Compound & Case & Theory & Minimum Ru-Si distance from the solute [Å] & Minimum Ru-W distance from the solute [Å] & Bader charge of the Ru solute [e] & Voronoi volume of the Ru solute [Å^3] \\
\hline
substitutional Ru on W sites at the (112)[1$\bar{1}$0] symmetric tilt grain boundary of C11b-WSi$_{2}$ & most favorable segregation site, 1 solute per 0.82 nm² & r2SCAN & 2.45 & 3.07 & -0.71 & 14.3 \\